DFT results

With r2SCAN on HSE06 geometries, we obtain for the vacancy-Si pair (Va_B–Si_B) in zinc blende BN (charge 0, spin 1, about Cs symmetry, nucleus: B with 4 N at 1.53 to 1.58 Å, 1.53 Å from the atom with the most spin, mean of 2 alike) (remark: in a test radical the isotropic part was over 25% off the all-electron value) an isotropic ¹¹B hyperfine coupling constant of -11.4 MHz and a dipolar hyperfine coupling T of ¹¹B (A∥ = a_iso + 2T) of 1.48 MHz.